Calculated properties

the reaction Ru(Me-amd)2(CO)2* → Ru(CH3NC(CH3)NCH2)(Me-amd)(CO)2* + H* on Ru(0001) precovered with 1.9 Me-amd per nm², 1.59 nm² cell, Me-amd: N,N'-dimethylacetamidinate; RPBE//rev-vdW-DF2; TS energy vs. gas-phase reactant 2.27 eV
formation of 2 NH₂* from N₂H₄* on Rh(111) at a precoverage of 9.9 CO nm⁻², supercell area of 1.01 nm²; RPBE//rev-vdW-DF2 (remark: any barrier to entering the layer is left out); TS energy vs. gas-phase reactant 0.77 eV
*SiH(CH₃)₃ → *Si(CH₃)₃ + *H on Mo(110) predosed with fluorine to 10.7 atoms nm⁻², supercell area of 1.12 nm²; rev-vdW-DF2 (remark: this method missed its lab check on clean surfaces' barriers; the layer has a lower arrangement that the search missed; the layer rearranges into a higher form than its reference, and a lower one may exist; any barrier to entering the layer is left out); TS energy vs. gas-phase reactant -0.93 eV
formation of CH₃CH(CH₂)OH* and H* from CH₃CH(CH₃)OH* on the Ir(111) slab with Cp preadsorbed at a surface density of 1.9 nm⁻², supercell area of 1.61 nm²; RPBE//rev-vdW-DF2 (remark: the layer has a lower arrangement that the search missed); TS energy vs. gas-phase reactant 1.52 eV